Simulation summary

GGA-PBE gives AlGaO<sub>3</sub> [R3c] (remark: without LO-TO splitting) a maximum zone-center phonon frequency (no LO-TO splitting) of 684 cm⁻¹.
r²SCAN gives Pt<sub>3</sub>NiGeSi<sub>3</sub> [Pm] (+2% axial strain in the [001] direction) a largest Ge–ligand distance in the first coordination shell of 2.681 Å and a mean ε<sub>trans</sub> of -0.629 %.